First-principles data

Task: estimate the HSE06 on r2SCAN geometries result for an O atom (bonded to 2 In, 1 Ga and 1 Zn; 3.81 Å from the defect) at interstitial H (charge +1; as a hydroxyl; nearest metals Zn at 2.2 Å, Zn at 2.4 Å, In at 2.5 Å, Ga at 2.7 Å and Ga at 2.8 Å) in non-crystalline InGaZnO₄ (remark: such values missed their lab check; a learned potential made the glass).
Answer: ¹⁷O C_Q 2.44 MHz